Calculated properties

MACE-MPA-0 (machine-learned potential) gives orthorhombic Sr₂InGaO₅ (Ima2, no. 46) an E_form of -2.4 eV/atom. MS-B86bl gives K2ThAu2Te4 (C2/m) (remark: doubtful: it includes the strain energy of another functional's geometry) an E_form of -0.9 eV/atom. hybrid DFT (HSE06) gives inverse Heusler Fe₂CoGe (remark: doubtful: the run may have ended in a false, metastable or unconverged electronic or spin state) an E_form of -0.1 eV/atom. DFT (PBEsol) gives Ba3SrPt8Ge2Sb6 (Fmm2) an E_form of -0.8 eV/atom. r2SCAN+D3(BJ) gives AgCuGa2Te2Se2 (C2) an E_form of -0.4 eV/atom. DFT (r2SCAN) gives orthorhombic Ca₂Pb₄Te₂Se₃S (Pmmm, no. 47) an E_form of -1.1 eV/atom. SCAN+rVV10 gives rhombohedral tristrontium dibismuthide (R3̄, no. 148) (remark: doubtful: it includes the strain energy of another functional's geometry) an E_form of -1.0 eV/atom. MACE-MPA-0 (machine-learned potential) gives Ti2Co3Cu3 (Fmmm) an E_form of -0.2 eV/atom. PET-MAD-S 1.6 (machine-learned potential) gives trigonal Pb₂SnSeTe₂ (P3m1, no. 156) an E_form of -0.5 eV/atom. PET-OMAD-S (machine-learned potential) predicts that tetragonal ZrNbSb (I4/mmm, no. 139) has an E_form of -0.6 eV/atom. DFT (r2SCAN) gives tetragonal BaSr₂Fe₂O₆ (I4/mmm, no. 139) (remark: not the ground state) an E_form of -2.4 eV/atom. vdW-DF gives Co6Pd (I4/mmm) (remark: doubtful: it includes the strain energy of another functional's geometry) an E_form of 0.1 eV/atom. DFT (r2SCAN) predicts that monoclinic Ba₈ZnGa₂ (C2/m, no. 12) has an E_form of -0.2 eV/atom. optPBE-vdW gives monoclinic Ga₂Al₁₀AsP₇Sb₄ (Cm, no. 8) an E_form of -0.4 eV/atom. SevenNet-0 (machine-learned potential) predicts that tetragonal TbNi₂P₂ (I4/mmm, no. 139) has an E_form of -1.0 eV/atom. DFT (LDA) predicts that tetragonal Cs₂GeCl₅Br (I4mm, no. 107) (remark: doubtful: it includes the strain energy of another functional's geometry) has an E_form of -1.6 eV/atom. DFT (PBEsol) predicts that monoclinic Mg₂OsRuO₈ (P2, no. 3) has an E_form of -1.6 eV/atom. DFT (r2SCAN) predicts that monoclinic Lu₃ScGe₄ (Cm, no. 8) has an E_form of -0.9 eV/atom. r2SCAN+D3(BJ)-ATM+SOC predicts that tetragonal BaZn₃Ga (I4mm, no. 107) has an E_form of -0.3 eV/atom. DFT (r2SCAN) predicts that rhombohedral FeNiTi₂O₆ (R3, no. 146) has an E_form of -2.5 eV/atom. DFT (PBEsol) gives HfRuSi (Pnma) an E_form of -0.9 eV/atom. DFT (r2SCAN) gives monoclinic ordered AgTe₀.₅S₁.₅ (Cc, no. 9) an E_form of -0.1 eV/atom. rVV10 predicts that a sheet of Cu2MoBr6 (R-3) (1 layer) has an E_form of -0.6 eV/atom. DFT (LDA) gives ZrCuGe (Pnma) (remark: doubtful: it includes the strain energy of another functional's geometry) an E_form of -0.6 eV/atom.